Simulation summary

Compound; Space group; Case; Theory; Remark; Result
MgCu2-type CaAl2; -; -; DFT-r2SCAN; -; N(E) within ~0.2 eV of EF 0.426 states/eV per atom
GaInO3; #161; -; DFT-PBE; -; electron band mass 0.17 m_e
ZrSnS3Se; #156; (0001) plane strained biaxially by -3.6%; DFT-HSE06; doubtful: the step to a band edge, which was taken from another method's bands, may not hold here; computed energy band gap 0.6 eV
Y2V2AlSb; #38; -; DFT-PBE; not the ground state; "N(E) within ~0.2 eV of EF 0.956 states/eV per atom; spin polarization near the Fermi level -4.54 %; largest local magnetic moment (spin contribution) 1.300 Bohr magnetons"
stishovite (SiO2); P42/mnm; -; non-SCC DFTB (tight binding); -; ΔE (vs. P213 phase) 155.8 meV atom⁻¹
BiAlO3; R3m; +1.5% biaxial strain in the (0001) plane; HSE06@PBE; -; computed minimum direct energy gap 4.076 eV
TlNiHfF7; #63; -; PBE+U; -; ΔEf -3.2 eV per atom
Y2ScAlO6; #187; -; DFT-PBE; -; electron band mass 0.91 m_e
Li2TaNbO6; #148; -; MACE-MPA-0 (machine-learned potential); without LO-TO splitting; highest Γ-point phonon frequency 883 cm⁻¹
Ba2ZrTiO6; #225; -; DFT-PBE; -; "lattice constant a 8.242 Å; calculated density 6.048 g/cc; average nearest-neighbour interatomic distance 2.197 Å; min. O–1NN distance 2.003 Å; longest O–neighbour distance in the first coordination sphere 2.118 Å"
HfVO4; #166; -; MACE-MPA-0 (machine-learned potential); -; "Hill-averaged shear modulus GH 89.28 GPa; Young's modulus (Voigt–Reuss–Hill average) 240.3 GPa; elastic stiffness constant C11 390.6 GPa; elastic stiffness constant C12 188.5 GPa; elastic stiffness constant C13 214.0 GPa; elastic stiffness constant C33 330.5 GPa"
Pb2NbSnO6; #123; -; DFT (LDA); -; N(E) within ~0.2 eV of EF 0.341 states/eV per atom
SnGeSiS6; #3; -; DFT-PBEsol; -; atomic volume 30 Å³/atom
LaNbO4; #115; in the LuNbO4 lattice; DFT-PBEsol; doubtful; "average nearest-neighbour interatomic distance 2.136 Å; average of the 4 shortest interatomic distances from the La site 2.312 Å"
PdPt3Ge2Si2; Pm; on the lattice of PdNi3Ge2Si2; DFT-PBEsol; -; "average nearest-neighbour interatomic distance 2.369 Å; average of the 10 shortest interatomic distances from the Pt site 2.558 Å"
Au2Mn2AsSb; #99; -; DFT-PBEsol; -; "N(E) within ~0.2 eV of EF 0.521 states/eV per atom; spin polarization near the Fermi level 10.42 %; largest local magnetic moment (spin contribution) 3.555 Bohr magnetons"